r2SCAN meta-GGA predicts that Co on the Si site at the (101) twin boundary in MnP-type NiSi (Si substitutional site, 3.2 Å off the boundary plane, 1 solute/1.01 nm²) (remark: not checked against measurements) has a segregation energy from a substitutional site in bulk NiSi (negative if bound) of -0.06 eV.